| Formula | Symmetry | System | Method | Remark | Isotropic ⁴³Ca hyperfine coupling a [MHz] | Axial ⁴³Ca hyperfine coupling b (A∥ = a + 2b) [MHz] |
|---|---|---|---|---|---|---|
| 4H-SiC | P63mc, #186 | calcium dopant on a silicon site (Ca_Si), 4H polytype, charge 0, spin 1, on the quasi-cubic site of Si, about Cs symmetry, nucleus: Ca with 5 C at 2.23 to 2.89 Å, part of the defect, 2.24 Å from the atom with the most spin | DD-PBE0 on HSE06 geometries | rough, as it's sensitive to the k-mesh; the isotropic part lacks core polarization | -3.52 | 4.20 |
| wurtzite GaN | - | complex of a silicon dopant on a gallium site and a calcium dopant on a gallium site (Si_Ga–Ca_Ga), charge +1, spin 1/2, about C1 symmetry, nucleus: Ca with 4 N at 2.20 to 2.26 Å, part of the defect, 2.26 Å from the atom with the most spin | DD-PBE0 on HSE06 geometries | the isotropic part lacks core polarization | -10.6 | -6.72 |